Computed values

Ni(ClO4)2 (R-3) was studied in r2SCAN+U, where its cell volume per atom equals 13 Å³/atom.
a pyrite-type ZnSe2(210) slab was studied in r2SCAN+rVV10, where its surface energy per unit area equals 0.5 J m⁻².
a monoclinic KGd(CO3)2(110) slab (#15) was studied in r2SCAN, where its surface energy per unit area equals 0.5 J m⁻².
monoclinic Re3Se4Br (#14) (gap: G0W0, wavelength: 589, thickness: 500) was studied in G₀W₀@r2SCAN, where its calculated G₀W₀ quasiparticle gap to which the spectrum is aligned equals 2.24 eV.
Within r2SCAN+rVV10, monoclinic Na3BN2 (#14) is found to have a volumetric mass density of 2.22 g/cc, an energy relative to the most stable decomposition products of -149 meV atom⁻¹ and an atomization energy per atom of 3.88 eV/atom. When it is measured, the density is 2.15 g/cm³ (monoclinic, X-ray density from lattice parameters).
Within r2SCAN, hexagonal VFeSi (#189) is found to have a net magnetization of 0.0 μ_B/atom.
orthorhombic Y2GaS (#63) was studied in r2SCAN, where its cell volume per atom equals 22 Å³/atom.
Within r2SCAN, the (110) surface of Zr13Zn2 (P-1) is found to have an E_vac − EF of 3.4 eV.